First-principles data

r2SCAN predicts that a (110) slab of YRhPdZn (F-43m, cubic) (6.8 Å film) has an E<sub>vac</sub> − E<sub>F</sub> of 3.59 eV.
HISS gives a (001) film of Ti3Zn2O (about 8 Å thick (on the ordered crystal's own axes)) (remark: doubtful: this k-mesh is coarse for a metal) an E<sub>vac</sub> − E<sub>F</sub> of 3.71 eV.
HSE06 gives a (10-11) slab of Ta<sub>6</sub>Zn<sub>7</sub> (R-3m, rhombohedral) (4.3 Å film) an E<sub>vac</sub> − E<sub>F</sub> of 4.12 eV.
HSE06 predicts that a freestanding sheet of TaWS<sub>2</sub>Se<sub>2</sub> (remark: doubtful) has an E<sub>vac</sub> − E<sub>F</sub> of 5.95 eV.